Hf3Ru in Immm by r2SCAN => nearest-neighbour Hf–Ru distance 2.72 Å
C16H11OCl in P1 by r²SCAN+rVV10 => C45 -2.6 GPa, C46 0.5 GPa, C56 0.5 GPa
LiBaLaBr6 in P-31c by r²SCAN+rVV10 => occupied Br 4p band center relative to the valence band maximum -0.92 eV
MgCa2 in Cmcm by r2SCAN => nearest-neighbour Ca–Mg distance 3.41 Å
MnBi2SbO8 in Cmmm by r²SCAN+U => average Bi Bader charge 2.33 e, average Mn Bader charge 1.82 e, average Sb Bader charge 3.03 e, average O Bader charge -1.19 e
Fe2Sc7Te2 in Imm2 by r2SCAN (remark: metallic, and in good metals electrons carry most of the heat) => B/G 1.68, v_l 5.16 km s⁻¹, S-wave velocity V_S 2.97 km s⁻¹, mean sound speed 3.30 km s⁻¹, Debye temperature (Θ_D) 352 K, κ_L,min 0.79 W/(m K)
Sr5Ge2P6 in Pbam by r²SCAN+rVV10 => average Sr Bader charge 1.43 e, average Ge Bader charge 0.53 e, average P Bader charge -1.37 e
Sc2YSb3 in I4/mmm by r²SCAN+rVV10 => calculated band gap 0.00 eV
Ga7Mg12Ca2 in P-3 by r2SCAN => Drude plasma energy ħΩ_p 4.22 eV, rms band velocity at the Fermi level 6.39 ×10⁵ m/s, ρλ 20.8 ×10⁻¹⁶ Ω m², minimum unscreened plasma frequency 2.51 eV, plasma frequency along the direction where it is highest 6.40 eV, resistivity × MFP along the best axis 11.3 ×10⁻¹⁶ Ω m²
LuSeCl in Pmmn by r²SCAN+rVV10 => formation enthalpy -2.32 eV per atom
HfRb3S3 in C2/m by r²SCAN+rVV10 => atomic volume 32.8 Å^3/atom
AgPd3Ti2 in P4/mmm by r2SCAN => imaginary dielectric function ε_2 (interband only) at 0.5 eV 87, imaginary dielectric function ε_2 (interband only) at 0.75 eV 56, imaginary dielectric function ε_2 (interband only) at 1 eV 34, imaginary dielectric function ε_2 (interband only) at 1.25 eV 25, imaginary dielectric function ε_2 (interband only) at 1.5 eV 18, imaginary dielectric function ε_2 (interband only) at 2 eV 13
GaBiO3 in R3c by r²SCAN shifted to the HSE06 gap => long-wavelength limit of the optical refractive index n_∞ 2.30, ε_∞ 5.27, RI at 589 nm 2.37, long-wavelength Δn 0.045, optical birefringence at 589 nm 0.057, V_d 24
NbTaCuTe4 in Pm by r2SCAN => atomic volume 24.8 Å^3/atom
kingite (Al3(PO4)2F3·7H2O) by r²SCAN+rVV10 => B/G 1.75, v_l 6.51 km s⁻¹, S-wave velocity V_S 3.70 km s⁻¹, mean sound speed 4.12 km s⁻¹, Debye temperature (Θ_D) 601 K, κ_L,min 1.9 W/(m K)
LaSc2Pd4Al in R-3m by r2SCAN => Drude plasma energy ħΩ_p 2.78 eV, rms band velocity at the Fermi level 3.03 ×10⁵ m/s, ρλ 21.4 ×10⁻¹⁶ Ω m², minimum unscreened plasma frequency 2.73 eV, plasma frequency along the direction where it is highest 2.87 eV, resistivity × MFP along the best axis 20.7 ×10⁻¹⁶ Ω m²
PdNb2Si2 in C2/m by r2SCAN => modulus of rigidity 85.9 GPa, E 225 GPa, Poisson ratio 0.31, theoretical density 7.53 g/cm3, bulk modulus 198 GPa, universal anisotropy index A^U 0.64
AlIr2Mg4Si in P-6m2 by r2SCAN => mean Mg Bader volume 6.3 Å^3, mean Ir Bader volume 42.0 Å^3, mean Al Bader volume 9.0 Å^3, mean Si Bader volume 18.3 Å^3
SnSb2F8 in C2/m, 119Sn Mössbauer spectrum by r²SCAN+rVV10 => Sn Mössbauer isomer shift with respect to CaSnO3 or SnO2 4.56 mm/s, tin quadrupole splitting Δ 1.13 mm/s, principal EFG component V_zz at the Sn site -12.5 ×10²¹ V/m², asymmetry parameter η of the Sn EFG tensor 0.77
CuIn2S3Cl in R-3m by r²SCAN+SOC => SOC-induced valence-band spin splitting 0.00 meV, linear-in-k valence-band spin-splitting parameter 0.00 eV Å, spin splitting of the conduction band 0.00 meV, SOC-induced spin-splitting parameter α (conduction band) 0.00 eV Å
AuNi3O in Pm-3m by r2SCAN => modulus of rigidity 57.8 GPa, E 153 GPa, Poisson ratio 0.33, theoretical density 11.2 g/cm3, bulk modulus 148 GPa, universal anisotropy index A^U 0.02
Pt2Pd6Mg in P4_2/mnm by r2SCAN => real part of the dielectric constant at a wavelength of 633 nm -15, imaginary part of the relative permittivity at 633 nm 19
Ba3Sb2O7 in I4/mmm by r2SCAN => barium 5p occupation number per atom 5.9, barycentre of the filled part of the Ba 5p band referenced to the Fermi energy -13.80 eV, antimony 5s occupation number per atom 1.2, barycentre of the filled part of the Sb 5s band referenced to the Fermi energy -8.07 eV, antimony 5p occupation number per atom 1.2, barycentre of the filled part of the Sb 5p band referenced to the Fermi energy -6.78 eV
Sr3Pd2Sn4 in C2/m by r2SCAN => formation enthalpy -0.73 eV per atom
C12H22Cl2MgN10O6 in P-1 by r²SCAN+rVV10 => hole eff. mass (2° from a) 1.5 m_0, hole effective mass m_h* at 2° from the b* axis 25 m_0
Y2MgCo in P4/mmm by r2SCAN => lightness in the CIE L*a*b* color space 76, a* coordinate in CIELAB color space -2, colour coordinate b* -2, chroma (C*_ab) 3
Pd8GeBi2 in C2/m by r2SCAN => calculated band gap 0.00 eV
InPd12Y4 in Im-3m by r2SCAN (remark: metallic, and in good metals electrons carry most of the heat) => B/G 4.59, v_l 4.27 km s⁻¹, S-wave velocity V_S 1.76 km s⁻¹, mean sound speed 1.99 km s⁻¹, Debye temperature (Θ_D) 226 K, κ_L,min 0.63 W/(m K)
SnZrTe in P4/nmm by r2SCAN => lightness in the CIE L*a*b* color space 75, a* coordinate in CIELAB color space 1, colour coordinate b* 0.00, chroma (C*_ab) 1
Sc6Mg2N in Fm-3m by r2SCAN => ħω_p (intraband, unscreened) 1.81 eV, lowest-energy plasmon 12.24 eV, plasmonic quality factor −ε_1/ε_2 at 633 nm 0.48, fraction of incident sunlight absorbed by an opaque specimen 44 %, visible light transmission (VLT) through a 10 nm film 41 %, ⟨ε_2^inter⟩ (800–2500 nm) 38
Ta6PbCs2Cl18 in R-3 by r2SCAN => energy above hull (E_hull) 0.0 meV atom⁻¹, cohesive energy 4.45 eV per atom, theoretical density 5.23 g/cm3, formation energy with SOC -1.646 eV per atom
ordered YAu2Ga0.5Al1.5 in P-4m2 by r2SCAN => energy width ΔE of the hyperbolic window 0.00 eV, ⟨ε_2^inter⟩ (800–2500 nm) 29